Computed values

We ran HSE06 on Au at an interstitial site in tetragonal BTO (remark: the perfect host is probably unstable at 0 K; a lower state may be missing; spin-orbit coupling matters here, and is left out; less sure for a partly filled d or f shell; the host's gap is unsure; this method missed its lab check) and found that its (3+/+) CTL above the VBM is 2.31 eV and its (3+/+) CTL below the CBM is 1.04 eV.
We ran r²SCAN with HSE06 band edges on Mn on the In site in ordered In0.125Al0.875N (space group Cm, No. 8) (alloy with ordered site occupancies) (remark: less sure for a partly filled d or f shell; the host's gap may be too narrow; this method missed its lab check) and found that its (2+/+) CTL above the VBM is 1.22 eV, its (2+/+) CTL below the CBM is 3.31 eV, its (+/0) CTL above the VBM is 1.83 eV, its (+/0) CTL below the CBM is 2.70 eV, its (0/-) CTL above the VBM is 2.60 eV and its (0/-) CTL below the CBM is 1.93 eV.
We ran r2SCAN on Ag on the In site in bixbyite indium(III) oxide (In site, CN = 6 (O), d_avg = 2.18 Å, M = 1 μB (q = +1), 0 μB (q = 0), metastable at q = 0) (remark: this method missed its lab check) and found that its (+/0) CTL above the VBM is 0.74 eV and its (+/0) CTL below the CBM is 0.93 eV.
When interstitial P in galena (PbS) (space group Fm-3m) is calculated with DD-RSH-CAM (remark: a lower state may be missing; spin-orbit coupling matters here, and is left out; this method missed its lab check), the (3+/-) CTL above the VBM is 0.32 eV and the (3+/-) CTL below the CBM is 0.27 eV.
We ran HSE06 on Be on the Al site in 2H-aluminum nitride (net magnetization 1 μB (q = 0), 0 μB (q = -1)) and found that its (0/-) CTL above the VBM is 1.01 eV and its (0/-) CTL below the CBM is 4.59 eV.
When NH2 substituting for Te in freestanding monolayer 2H-MoTe2 is calculated with HSE06 (remark: the same atoms are lower as another defect; such values missed their lab check), the (0/-) CTL above the VBM is 1.30 eV, the (0/-) CTL below the CBM is 0.27 eV and the vacuum-referenced (0/-1) charge transition level is -3.92 eV.
We ran DD-r²SCAN on a substitutional Mn impurity in cubic diamond (carbon) (net magnetization 1 μB (q = 0), 0 μB (q = -1)) and found that its (0/-) CTL above the VBM is 3.22 eV and its (0/-) CTL below the CBM is 2.36 eV.
When C on Se's site beside C on Se's site in the same plane in free-standing monolayer 2H-WSe2 is calculated with r²SCAN+rVV10 (remark: such values missed their lab check), the (0/-) CTL above the VBM is 1.01 eV, the (0/-) CTL below the CBM is 0.69 eV, the vacuum-referenced (0/-1) charge transition level is -4.33 eV, the (-/2-) CTL above the VBM is 2.02 eV, the (-/2-) CTL below the CBM is -0.32 eV and the vacuum-referenced (-1/-2) charge transition level is -3.32 eV.
We ran dielectric-dependent range-separated hybrid r²SCAN on NH3 substituting for S in freestanding monolayer 2H-WS2 (remark: such values missed their lab check) and found that its (2+/+) CTL above the VBM is -0.15 eV, its (2+/+) CTL below the CBM is 3.08 eV and its vacuum-referenced (+2/+1) charge transition level is -6.58 eV.
We ran G₀W₀@r²SCAN + r²SCAN relaxation energies on Cd on the Ta site in tantalum(V) nitride (Ta3N5) (space group Cmcm, No. 63) (8f Wyckoff site, 6 N neighbours, mean distance 2.09 Å) (remark: not converged with the cell's size; not checked against measurements) and found that its (3+/0) CTL above the VBM is 0.85 eV.
When a missing Ga atom complexed with H at an interstitial site in zinc blende gallium(III) arsenide (net magnetization 2 μB (q = 0), 1 μB (q = -1)) is calculated with DD-r²SCAN (remark: the spin is unsure), the (0/-) CTL above the VBM is 0.18 eV and the (0/-) CTL below the CBM is 1.17 eV.
We ran r²SCAN with HSE06 band edges + a polaron self-interaction correction on Li on the Si site in zircon (ZrSiO4) (remark: the host's gap may be too narrow; the carriers probably lie mostly on the host's atoms) and found that its (0/2-) CTL above the VBM is 2.09 eV and its (0/2-) CTL below the CBM is 4.36 eV.
We ran HSE06 on F on the O site in alpha-quartz germania (space group P3121, No. 152) (net magnetization 0 μB (q = +1), 1 μB (q = 0)) (remark: one charge is never the lowest (negative U)) and found that its (+/0) CTL above the VBM is 4.72 eV and its (+/0) CTL below the CBM is 0.86 eV.
We ran PBEsol on r²SCAN geometries on a single W impurity atom in glassy SiOₓ with x = 1.5 (mean of per-cell minimum-energy sites) (remark: not checked against measurements; the glass is a bond-switching model; inside a band) and found that its (2+/+) CTL above the VBM is -0.08 eV.
When vanadium on the La site in hexagonal lanthana (space group P-3m1, No. 164) (spin-polarized, total moment 3 μB at charge state -1 and 4 μB at charge state -2, not the lowest-energy structure but a metastable one at charge state -2) is calculated with HSE06 (remark: the host itself traps this carrier about as well), the (-/2-) CTL above the VBM is 4.91 eV and the (-/2-) CTL below the CBM is 0.33 eV.
We ran HSE06 on Sn on the Hf site complexed with H at an interstitial site in monoclinic hafnia (spin-polarized, total moment 0 μB at charge state -1 and 1 μB at charge state -2, not the lowest-energy structure but a metastable one at charge state -2) (remark: one charge is never the lowest (negative U); the pair isn't bound at some charges) and found that its (-/2-) CTL above the VBM is 5.21 eV and its (-/2-) CTL below the CBM is 0.51 eV.
We ran r²SCAN with HSE06 band edges on Nb on Pb's site in PbZrO3 (space group Pbam) (on the 4h site with 8 O neighbours at a mean 2.73 Å) (remark: less sure for a partly filled d or f shell; an unsure finite-size correction; the host's gap is unsure) and found that its (+/5-) CTL above the VBM is 3.53 eV and its (+/5-) CTL below the CBM is 0.33 eV.
When Ta on the Hf site complexed with a missing Hf atom in ordered Hf0.5Zr0.5O2 (space group Pc, No. 7) (alloy with ordered site occupancies, energetically preferred defect structure taken separately for each charge) is calculated with r2SCAN (remark: not checked against measurements), the (-/3-) CTL above the VBM is 0.94 eV, the dε(-1/-3)/dP, referenced to the VBM is 14 meV/GPa and the pressure dependence of the (-1/-3) level depth below EC, d(EC − ET)/dP is -1 meV/GPa.
We ran DD-r²SCAN on Zn on the Al site complexed with Cu at an interstitial site in α-aluminum oxide (ground-state configuration in each charge state) (remark: not checked against measurements) and found that its (+/0) CTL above the VBM is 4.58 eV, its dε(+1/0)/dP, referenced to the VBM is 4 meV/GPa and its pressure dependence of the (+1/0) level depth below EC, d(EC − ET)/dP is 46 meV/GPa.
We ran HSE06 on In on the Ga site complexed with H at an interstitial site in wurtzite gallium(III) nitride (space group P63mc, No. 186) (spin-polarized, total moment 1 μB at charge state 0 and 0 μB at charge state -1, not the lowest-energy structure but a metastable one at charge state 0) (remark: one charge is never the lowest (negative U); the pair isn't bound at some charges) and found that its (0/-) CTL above the VBM is 1.92 eV and its (0/-) CTL below the CBM is 1.30 eV.
We ran DD-RSH-CAM on Bi on the S site in 1T-hafnium disulphide (space group P-3m1, No. 164) (remark: not converged with the cell's size; spin-orbit coupling matters here, and is left out; an unsure finite-size correction; this method missed its lab check) and found that its (5+/4+) CTL above the VBM is 0.37 eV and its (5+/4+) CTL below the CBM is 1.70 eV.
We ran r2SCAN on Ge on the Cd site in sphalerite-type cadmium telluride (net magnetization 0 μB (q = +2), 1 μB (q = +1)) (remark: this method missed its lab check) and found that its (2+/+) CTL above the VBM is 0.23 eV and its (2+/+) CTL below the CBM is 0.94 eV.
We ran HISS on Ge on the Si site complexed with P on the Si site in beta-silicon nitride (space group P63/m, No. 176) (net magnetization 0 μB (q = +1), 1 μB (q = 0)) (remark: one charge is never the lowest (negative U); this method missed its lab check) and found that its (+/0) CTL above the VBM is 5.27 eV and its (+/0) CTL below the CBM is 1.36 eV.
We ran r²SCAN+rVV10 + SOC on Nb on Se's site in free-standing monolayer 2H-MoSe2 (remark: such values missed their lab check) and found that its (+/0) CTL above the VBM is 0.62 eV, its (+/0) CTL below the CBM is 0.84 eV, its vacuum-referenced (+1/0) charge transition level is -4.86 eV, its (0/-) CTL above the VBM is 1.57 eV, its (0/-) CTL below the CBM is -0.11 eV and its vacuum-referenced (0/-1) charge transition level is -3.91 eV.
When Pd on the Ga site in ordered Ga0.25Al0.75P (space group P-43m, No. 215) (alloy with ordered site occupancies) is calculated with r²SCAN with HSE06 band edges (remark: less sure for a partly filled d or f shell), the (+/0) CTL above the VBM is 0.50 eV, the (+/0) CTL below the CBM is 1.81 eV, the (0/-) CTL above the VBM is 1.15 eV, the (0/-) CTL below the CBM is 1.16 eV, the (-/2-) CTL above the VBM is 1.92 eV and the (-/2-) CTL below the CBM is 0.39 eV.
We ran DD-r²SCAN on Ti on Zn's site in zinc-blende ZnSe (space group F-43m) (net spin 0 μB at charge +2 and 1 μB at charge +1) and found that its (2+/+) CTL above the VBM is 0.46 eV and its (2+/+) CTL below the CBM is 2.35 eV.
When Na on the Ga site in monoclinic gallium(III) oxide (gallium site having 6 oxygen neighbours, mean distance 2.00 Å, excess of spin-up over spin-down worth 1 μB at charge +1 and 0 μB at charge 0) is calculated with HISS (remark: this method missed its lab check), the (+/0) CTL above the VBM is 1.57 eV and the (+/0) CTL below the CBM is 3.82 eV.
When Ca on the B site in c-boron phosphide is calculated with r²SCAN with HSE06 band edges (remark: not converged with the cell's size; this method missed its lab check), the (+/0) CTL above the VBM is 0.92 eV and the (+/0) CTL below the CBM is 1.04 eV.
When an extra Y atom in amorphous SiOCN with 11% H (mean over cells' lowest sites) is calculated with PBEsol on r²SCAN geometries (remark: not checked against measurements; the glass is a bond-switching model; charge or spin leaves the guest in some cells), the (+/0) CTL above the VBM is 3.25 eV.
When Re on the Ti site in PZT 50/50 (Pb2ZrTiO6) (space group R3m, No. 160) is calculated with DD-RSH-CAM (remark: spin-orbit coupling matters here, and is left out; less sure for a partly filled d or f shell), the (3+/2+) CTL above the VBM is 1.82 eV and the (3+/2+) CTL below the CBM is 2.60 eV.
We ran G₀W₀@r²SCAN + r²SCAN relaxation energies on Co at an interstitial site in B-niobium(V) oxide (space group C2/c, No. 15) (remark: a lower state may be missing; less sure for a partly filled d or f shell; the host's gap is unsure; not converged with the cell's size; not checked against measurements) and found that its (4+/3+) CTL above the VBM is 0.92 eV.
We ran DD-r²SCAN on As on the Si site complexed with a missing Si atom in 4H-silicon carbide (one Si(h) and one Si(k) site, total magnetic moment 1 μB in charge state -2 and 0 μB in charge state -3, metastable configuration for charge -2) and found that its (2-/3-) CTL above the VBM is 2.90 eV and its (2-/3-) CTL below the CBM is 0.60 eV.